crystal & symmetry & method & computed band gap Eg [eV] \\
\hline
rhombohedral ordered Ge₀.₅Si₀.₅C & No. 160 & HSE06 & 1.13 \\